DFT results

The reaction Ru(EtCp)* + H2 → RuH(EtCp)* + H* (with that H on an atom that held the fragment) on β-Si3N4(0001) with 6.0 OH and 6.0 NH per nm², carrying the product of O-H* + Ru(EtCp)2 → O-Ru(EtCp)* + EtCpH (1.50 nm² cell, gas at 10 Pa) was studied in transition-state theory on optB88-vdW//r2SCAN+rVV10 (remark: not checked against measurements; includes a rearrangement of the surface; the product can fall back, so it assumes a further step that takes 1 s; the slab has a lower form), where its log10(r_net / s⁻¹) per site at 150 °C, competing reactions neglected equals -12.8, its log10(r_net / s⁻¹) per site at 250 °C, competing reactions neglected equals -12.4, its log10(r_net / s⁻¹) per site at 350 °C, competing reactions neglected equals -12.2 and its log10(r_net / s⁻¹) per site at 450 °C, competing reactions neglected equals -12.1.
Within transition-state theory on ωB97M-V//r2SCAN+rVV10, the reaction O-[C3H9Si]* + Ir(acac)3 → O-Ir(acac)2* + [C3H9Si]acac (Ir(acac)3 = tris(acetylacetonato)iridium) at a full inhibitor layer of (dimethylamino)trimethylsilane (bound by SiMe3(NMe2) + H* → SiC3H9* + C2H7N; 2.8 per nm²) on a-SiO2 (4.1 OH/nm²) (1.45 nm² cell, gas at 10 Pa) (remark: not checked against measurements; crowded by its periodic images; from a constrained structure, not a true saddle; one patch of a glass that a learned potential made; the final products' energy is unknown; the slab has a lower form; with estimated vibrations) is found to have a log10(r_net / s⁻¹) per site at 150 °C, competing reactions neglected of -49.5, a log10(r_net / s⁻¹) per site at 250 °C, competing reactions neglected of -41.0 and a log10(r_net / s⁻¹) per site at 350 °C, competing reactions neglected of -35.1.
Within transition-state theory on rev-vdW-DF2//r2SCAN+rVV10, the reaction O-H* + Hf(MeCp)2Me2 → O-Hf(MeCp)Me2* + MeCpH (Hf(MeCp)2Me2 = dimethylbis(methylcyclopentadienyl)hafnium) at a full inhibitor layer of bis(dimethylamino)dimethylsilane (bound by SiMe2(NMe2)2 + H* → SiC4H12N* + C2H7N; 1.7 per nm²) on amorphous HfO2 with 6.7 OH per nm² (1.19 nm² cell, gas at 10 Pa) (remark: not checked against measurements; a higher saddle may lie on the way; a surface atom is drawn up, over an unknown barrier; an unconfirmed saddle; crowded by its periodic images; one patch of a glass that a learned potential made; with estimated vibrations) is found to have a log10(r_net / s⁻¹) per site at 150 °C, competing reactions neglected of -34.3, a log10(r_net / s⁻¹) per site at 250 °C, competing reactions neglected of -28.2 and a log10(r_net / s⁻¹) per site at 350 °C, competing reactions neglected of -24.1.
The reaction Mo(NtBu)2(NMe2)2 → Mo(NtBu)2(NMe2)* + NMe2* (Mo(NtBu)2(NMe2)2 = bis(tert-butylimido)bis(dimethylamido)molybdenum) at a full inhibitor layer of butylphosphonic acid (bound by BuPO3H2 → PC4H10O3* + ½ H2; 5.4 per nm²), less one molecule per cell, on bare W(110) (1.48 nm² cell, gas at 10 Pa) was studied in transition-state theory on r2SCAN+rVV10 (remark: not checked against measurements; from a constrained structure, not a true saddle; its electronic state is in doubt; the final products' energy is unknown; the inhibitors move aside, over an unknown barrier; the reference layer relaxed to a lower form; with estimated vibrations), where its log10(r_net / s⁻¹) per site at 150 °C, competing reactions neglected equals -110.9, its log10(r_net / s⁻¹) per site at 250 °C, competing reactions neglected equals -91.0 and its log10(r_net / s⁻¹) per site at 350 °C, competing reactions neglected equals -77.4.
The reaction [C4H9O3P]H* + RuCp2 → [C4H9O3P]Ru(C5H5)* + CpH (RuCp2 = bis(cyclopentadienyl)ruthenium) at a full inhibitor layer of butylphosphonic acid (bound by BuPO3H2 → PC4H10O3* + ½ H2; 5.4 per nm²), less one molecule per cell, on bare Cu(111) (1.48 nm² cell, gas at 10 Pa) was studied in transition-state theory on optB88-vdW//r2SCAN+rVV10 (remark: not checked against measurements; a higher saddle may lie on the way; from a constrained structure, not a true saddle; the product can fall back, so it assumes a further step that takes 1 s; the reference layer relaxed to a lower form; with estimated vibrations), where its log10(r_net / s⁻¹) per site at 150 °C, competing reactions neglected equals -32.8, its log10(r_net / s⁻¹) per site at 250 °C, competing reactions neglected equals -27.1 and its log10(r_net / s⁻¹) per site at 350 °C, competing reactions neglected equals -22.2.
The reaction C6H4N3* + H* → benzotriazole at a full inhibitor layer of benzotriazole (bound by benzotriazole + OH* → C6H4N3* + H2O; 3.6 per nm²) on a-Al2O3 (7.2 OH/nm²) (1.11 nm² cell) was studied in transition-state theory on rev-vdW-DF2//r2SCAN+rVV10 (remark: r2SCAN+rVV10 missed its lab check on layers' densities and losses; one patch of a glass that a learned potential made; other bonds change too; the loss may only thin the layer; the slab has a lower form), where its log10(r_net / s⁻¹) per site at 150 °C, competing reactions neglected equals 1.6, its log10(r_net / s⁻¹) per site at 250 °C, competing reactions neglected equals 4.7, its log10(r_net / s⁻¹) per site at 350 °C, competing reactions neglected equals 6.8 and its log10(r_net / s⁻¹) per site at 450 °C, competing reactions neglected equals 8.2.
The reaction AlCl3 → AlCl2* + Cl* at a full inhibitor layer of aniline (bound by aniline → C6H6N* + ½ H2; 1.9 per nm²), less one molecule per cell, on pristine Ru(0001) (1.57 nm² cell, gas at 10 Pa) was studied in transition-state theory on optB88-vdW//r2SCAN+rVV10 (remark: not checked against measurements; the product can fall back, so it assumes a further step that takes 1 s; with estimated vibrations), where its log10(r_net / s⁻¹) per site at 150 °C, competing reactions neglected equals 3.5, its log10(r_net / s⁻¹) per site at 250 °C, competing reactions neglected equals 3.0 and its log10(r_net / s⁻¹) per site at 350 °C, competing reactions neglected equals 2.6.
Within transition-state theory on r2SCAN+rVV10, the reaction GaCl3 → GaCl2* + Cl* at a full inhibitor layer of aniline (bound by aniline → C6H6N* + ½ H2; 2.6 per nm²), less one molecule per cell, on pristine Mo(110) (1.54 nm² cell, gas at 10 Pa) (remark: not checked against measurements; from a constrained structure, not a true saddle; other bonds change too; the top may be a constrained point on the way into the layer; with estimated vibrations) is found to have a log10(r_net / s⁻¹) per site at 150 °C, competing reactions neglected of 0.0, a log10(r_net / s⁻¹) per site at 250 °C, competing reactions neglected of 2.5 and a log10(r_net / s⁻¹) per site at 350 °C, competing reactions neglected of 3.9.
The reaction Si-H* + SiH2I2 → Si-I* + SiH3I on Si(100)-(2×1) with H-Si-Si-H surface dimers (one H per dimer atom) (1.18 nm² cell, gas at 10 Pa) was studied in transition-state theory on optB88-vdW//r2SCAN+rVV10 (remark: r2SCAN+rVV10 missed its lab check on sticking probabilities), where its log10(r_net / s⁻¹) per site at 150 °C, competing reactions neglected equals -10.6, its log10(r_net / s⁻¹) per site at 250 °C, competing reactions neglected equals -8.6, its log10(r_net / s⁻¹) per site at 350 °C, competing reactions neglected equals -7.2 and its log10(r_net / s⁻¹) per site at 450 °C, competing reactions neglected equals -6.1.